At the HSE level, orthorhombic Cd1 Hg2 S2 Se1 (Cmc2_1) (at 1.5 gigapascals) shows a longest Se bond length in the first coordination shell of 2.650 Å and a volumetric strain of -2.507 %.

According to r²SCAN+D3(BJ), C4H9NO4Se (Pc) (at 1.5 GPa) has a longest Se bond length in the first coordination shell of 1.938 Å and a volumetric strain of -6.995 %.